Simulation summary

When a surface Ru atom (bonded to 9 Ru, and to W of the adsorbate; 0.1 Å below the adsorbate-free surface's top heavy atom) beside intact adsorbed W(NtBu)2(NMe2)2 on clean Ru(0001) surface (coverage 0.63 per nm²) is calculated with PBEsol ΔSCF on r2SCAN+rVV10 geometries (remark: its lab check passed, but had no case like this; partly dissociated, with a bond stretched by over 18%; at best metastable, as a reacted form is lower), the Ru 3d5/2 binding energy (referenced to the Fermi level, calibrated to one measured line) is 279.75 eV and the XPS chemical shift of Ru 3d5/2 from the substrate component is -0.24 eV.